Calculated properties

Within strained cells' levels (r2SCAN, without spin-orbit coupling), Ca3Mg2Cu2As4 (space group P-3m1, no. 164) is found to have a conduction-band deformation potential of 2.5 eV.
Cu2AgSnP7 (space group P21/m, no. 11) (temperature: 600, bands: hse06, carriers: electrons, doping: 19) was studied in strained cells' levels (r2SCAN, without spin-orbit coupling), where its conduction-band deformation potential equals 2.3 eV.
hexagonal perovskite barium nickel trioxide (temperature: 900, bands: hse06, carriers: electrons, doping: 19) was studied in strained cells' levels (r2SCAN, without spin-orbit coupling), where its conduction-band deformation potential equals 1.5 eV.
CdZn3Sb8 (space group P21, no. 4) (temperature: 600, bands: hse06, carriers: electrons, doping: 19) was studied in strained cells' levels (r2SCAN, without spin-orbit coupling), where its conduction-band deformation potential equals 1.6 eV.
AgAuInAlTe4 (space group I-4, no. 82) (temperature: 300, bands: hse06, carriers: electrons, doping: 19) was studied in strained cells' levels (r2SCAN, without spin-orbit coupling), where its conduction-band deformation potential equals 6.1 eV.
TlAgBi2Se4 (space group R-3m, no. 166) (temperature: 600, bands: hse06, carriers: electrons, doping: 19) was studied in strained cells' levels (r2SCAN, without spin-orbit coupling), where its conduction-band deformation potential equals 3.8 eV.
Within strained cells' levels (r2SCAN, without spin-orbit coupling), CuAu2NbTeSe3 (space group Cm) (temperature: 600, bands: hse06, carriers: electrons, doping: 19) is found to have a conduction-band deformation potential of 2.1 eV.
Within strained cells' levels (r2SCAN, without spin-orbit coupling), ThAl4C4 (space group I4/m, no. 87) (temperature: 900, bands: hse06, carriers: electrons, doping: 19) is found to have a conduction-band deformation potential of 3.3 eV.